First-principles data

Ba3LaO4 (C2/m), neutral O vacancy, O-rich by r²SCAN → formation energy E_f 6.74 eV
Mn3InN (Pm-3m), V(N)^×, N-rich by GGA-PBEsol → formation energy E_f 2.85 eV
Y4Ga2N (I4/mmm), V(N)^×, N-rich by r²SCAN → formation energy E_f 3.96 eV
BaZrN2 (P4/nmm), neutral N vacancy, N-rich by r²SCAN → formation energy E_f 3.23 eV
K2AuBi (Cmcm), V(K)^×, K-rich by r²SCAN → formation energy E_f 1.56 eV
Sr2Mg12Pt7 (P-6), neutral Mg vacancy, Mg-rich by r²SCAN → formation energy E_f 1.89 eV
BaCu2SnSe4 (Ama2), V(Se)^×, Se-rich by r²SCAN → formation energy E_f 1.55 eV
HfAu2Zn (Fm-3m), V(Zn)^×, Zn-rich by r²SCAN → formation energy E_f 1.27 eV
HgTl2Te (R-3m), V(Hg)^×, Hg-rich by r2SCAN+rVV10 → formation energy E_f 0.27 eV
kesterite Cu2ZnSnSe4 (I-4), V(Zn)^×, Zn-rich by r²SCAN → formation energy E_f 1.55 eV
ErPt2Si2 (P4/nmm), V(Pt)^×, Pt-rich by r²SCAN → formation energy E_f 1.80 eV
Co5Ni7 (P4/mmm), neutral Ni vacancy, Ni-rich by r²SCAN → formation energy E_f 1.58 eV
CdPdAs4O12 (P-31m), V(O)^×, O-rich by r²SCAN → formation energy E_f 3.85 eV
FePd2Au (P4/mmm), V(Au)^×, Au-rich by r²SCAN → formation energy E_f 1.23 eV
BaAuSn3 (I4mm), neutral Au vacancy, Au-rich by r²SCAN → formation energy E_f 1.16 eV
Sc7GeS5 (Cmcm), V(S)^×, S-rich by r²SCAN → formation energy E_f 4.31 eV
pyrochlore Y2Ge2O7 (Fd-3m), neutral O vacancy, O-rich by r²SCAN → formation energy E_f 5.45 eV
V2SiO5 (Fddd), v(V)^×, V-rich by r2SCAN+U → formation energy E_f 4.98 eV
CoNiPt2 (P4/mmm), V(Ni)^×, Ni-rich by r²SCAN → formation energy E_f 1.07 eV
Hf6N5 (C2/m), neutral N vacancy, N-rich by r²SCAN → formation energy E_f 3.68 eV
Cu2BeGeTe4 (I-4), neutral Cu vacancy, Cu-rich by r²SCAN → formation energy E_f 0.24 eV
defect chalcopyrite CdGa2Te4, V(Ga)^×, Ga-rich by r2SCAN+rVV10 → formation energy E_f 2.50 eV
Mg2SeS (R-3m), neutral Mg vacancy, Mg-rich by r2SCAN+rVV10 → formation energy E_f 4.93 eV
ordered Mg0.2Hg0.8Te (I-4m2), V(Hg)^×, Hg-rich by r2SCAN+rVV10 → formation energy E_f 1.18 eV